Ga$_{3}$VO$_{7}$ [R3m], under biaxial strain of +1% in the (11$\bar{2}$0) plane by r2SCAN => volume 12 Å³/atom